Calculated properties

PH3 adsorbed on bare TaC(100), coverage 0.78 per nm², intact; r2SCAN+rVV10 (remark: this method missed its lab check); adsorption energy E_ads (negative = exothermic) -1.04 eV
amorphous In-Ga-Zn oxide (In:Ga:Zn = 1:3:6), Zn atom (bonded to 4 O; 3.82 Å from the defect) at an O vacancy with one H 4.2 Å away (charge -1; as H on metal; the missing O was bonded to 1 Ga and 3 Zn; the metals nearest to the vacant site are Zn at 1.4 Å, Zn at 1.4 Å, Zn at 1.6 Å, Zn at 3.4 Å and Zn at 3.4 Å); HSE06 on r2SCAN geometries (remark: such values missed their lab check; a learned potential made the glass; metals trap two of the electrons, and in HSE06 such forms are almost never as stable as charge +1); ⁶⁷Zn quadrupolar coupling constant C_Q -16.5 MHz
gaseous CH2ClBr, name: bromochloromethane; G0W0@ωB97X-D3(BJ)//ωB97X-D3(BJ) (remark: not checked against measurements); binding energy of the occupied level numbered 6 from the HOMO, degenerate sets counted once 21.7 eV; binding energy of the occupied level numbered 7 from the HOMO, degenerate sets counted once 25.2 eV; binding energy of the occupied level numbered 8 from the HOMO, degenerate sets counted once 27.5 eV
transition state of the gas-phase abstraction Cu(Me-amd) + CH3 → Cu(CH3NC(CH3)NCH2) + CH4, doublet path; Me-amd: N,N'-dimethylacetamidinate; ωB97X-D3(BJ); magnitude of ν_imag 1410 1/cm; d(Cu–C) of the additional bond between the reactants 2.03 Å; Cu-C MBO (additional reactant–reactant bond) 0.60; net Hirshfeld charge on the first reactant moiety 0.13 e; α minus β electron population on the first reactant's atoms 0.79
hydroxylated (101) face of α-cristobalite SiO2 with 4.9 OH nm⁻² present as single silanols, band of the O-H stretch of OH bonded to Zr (the highest in wavenumber of 3 such; one mode per cell) at the reacting site before the step Zr-O-H* + HfCl4 → Zr-O-HfCl3* + HCl (earlier: ZrCl4 binds at O-H and loses Cl as HCl, then H2O replaces the grafted group's Cl with OH, releasing HCl (three times)), 1.6 nm² cell; r2SCAN+rVV10 (remark: not checked against measurements); infrared intensity per cell for polarization perpendicular to the surface 120 km/mol
Ge DB (Ge_2Si back-bonded) near SiO2/relaxed Si0.25Ge0.75(001), 0.5 Å into the Si0.25Ge0.75 from interface 2, total charge 0, reaction: Ge• + HCl → Ge-Cl + H; RPBE (remark: one path at one site in one model; not checked against measurements); initial-state energy on the reaction path, measured from the bare neutral dangling bond and isolated HCl 0.42 eV; E_FS relative to neutral DB + HCl(g) 1.80 eV; energy of the separated products relative to the separated reactants 1.55 eV
diamond cubic elemental silicon (Fd-3m, no. 227), Fe_i-C_Si, net spin 3 μB at charge +1 and 2 μB at charge 0, in a metastable form at charge +1; DFT-r2SCAN (remark: the pair isn't bound at some charges; such barriers missed their lab check, and real ones can be far lower); electron capture barrier from Marcus theory (initial charge state +1) 0.71 eV; Marcus barrier for hole capture in charge state 0 0.01 eV
the aqueous oxidation of the Si-Si bond of SiH(SiH3)(OH)-SiH3 (a cluster model of silicon) by H2SO5, 3 further explicit waters, etchant at 1 mol/L, its parts already together, multistep oxidation; ωB97M-V/SMD//B3LYP-D4 (remark: this method missed its lab check); complexation free energy at 25 °C (reactant complex minus separated reactants) 17.0 kJ/mol; free energy of TS1 (Si–O formation with H transfer) relative to the isolated reactants at 25 °C 67.8 kJ/mol; free energy ΔG of the reaction intermediate referenced to infinitely separated reactants (adduct, 25 °C) 39.4 kJ/mol; Gibbs free energy of the product complex relative to the separated reactants at 25 °C -518.3 kJ/mol
tetragonal tungsten silicide (I4/mmm, no. 139), He at a vacancy trap on the W sublattice, He next to 10 Si and 4 W; PBEsol on rescaled r2SCAN geometries (remark: not checked against measurements); ZPE-uncorrected E_bind(He_i–vacancy) with attraction taken as positive 4.20 eV; trapping energy of interstitial helium at the vacancy (positive if trapping is favourable, including r2SCAN zero-point energy) 4.24 eV
hydroxylated (-111) face of monoclinic-phase ZrO2 bearing 4.5 bridging OH groups per square nanometer, surface O atom (bonded to H and Zr; accepting an H bond from O; 0.3 Å above the adsorbate-free surface's top heavy atom) beside intact adsorbed H2O, coverage 0.75 per nm²; r2SCAN ΔSCF on r2SCAN+rVV10 geometries (remark: its lab check passed, but had no case like this; a bond of the surface opens); O 1s core-level binding energy (CLBE, from the surface's pre-adsorption vacuum level, aligned to one measured peak) 535.93 eV; O 1s relative binding energy (substrate line set to zero) 1.27 eV; initial-state part of BE(O 1s) − BE(substrate O 1s) 0.08 eV; ΔBE_final(O 1s) vs. substrate peak 1.19 eV
zinc blende ZnS, V_Zn-V_S, charge 0, atom: Zn with 3 S at 2.24 to 2.27 Å, 2.9 Å from the defect; r2SCAN ΔSCF (remark: such values missed their lab check, which had only other elements); change in zinc 2p binding energy from its perfect-crystal value 0.76 eV; Zn 2p initial-state CLS vs. defect-free bulk 0.72 eV; final-state relaxation contribution to the Zn 2p BE shift from the perfect-lattice value 0.04 eV
HfZrO4 (Pc), La on Zr's site next to a vacancy of O, on the O site with 1 Hf + 2 Zr neighbours at a mean 2.11 Å, net spin 1 μB at charge +2 and 0 μB at charge +1; DFT-r2SCAN (remark: one charge would lose its carrier to a band; the host itself traps this carrier about as well; this method missed its lab check); ε(2+/+) − E_v -0.13 eV; E_c − ε(2+/+) 4.60 eV
the reaction Ni(acac)2* → Ni(acac)* + acac* on Al/Ni-terminated NiAl(110) precovered with 7.3 CH3 per nm², 1.64 nm² cell, acac: acetylacetonate; r2SCAN+rVV10//rev-vdW-DF2 (remark: the same calculation in rev-vdW-DF2 missed its lab check on clean surfaces' barriers; the layer rearranges into a higher form than its reference, and a lower one may exist; getting through the layer probably has a higher barrier; DFT didn't follow the whole path; it binds differently on the clean surface; the clean surface's value is doubtful); ΔΔE_TS (covered − clean, each vs. gas phase) 1.01 eV
Ru(0001) with a quarter monolayer of atomic oxygen adsorbed at hcp hollows in a (2×2) arrangement, Si atom (in CH3ClSi; bonded to C and Cl, and to O and Ru of the surface) of reacted SiMeCl3 (split into CH3ClSi (on O and Ru) and 2 × Cl (on Ru)), coverage 0.99 per nm²; r2SCAN on r2SCAN+rVV10 geometries (remark: other products may be lower); atoms-in-molecules (AIM) charge on Si in the ground state 2.27 e; atoms-in-molecules (AIM) charge on Si with the core vacancy present and its charge counted 1.57 e; gain in QTAIM electron population of the adsorbate due to the core hole (exaggerates the charge transfer) 1.21
β-Si3N4(0001) with 6.0 NH2 and 6.0 NH per nm², reaction N-H* + SiHMe(OEt)2 → N-SiHMe(OEt)* + EtOH (first ligand exchange), 1.50 nm² cell; rev-vdW-DF2//r2SCAN+rVV10 (remark: r2SCAN+rVV10 missed its lab check on barriers; a higher saddle may lie on the way); E(TS) − E(adsorbed reactants) 1.26 eV; ΔE‡ relative to separated reactants 0.60 eV; reverse barrier from the adsorbed products 0.65 eV; overall ΔE‡ including the desorption step (greatest rise from any state to any that follows it) 1.26 eV
aqueous conversion of [TiCl3(OH)(H2O)2]⁻ (octahedral, doublet) to [TiCl3(OH)(H2O)]⁻ (trigonal bipyramidal, doublet), balanced by liquid water; ωB97M-V/SMD//B3LYP-D4 with no outer waters (remark: not checked against measurements); standard Gibbs free energy change at 25 °C 14.0 kJ/mol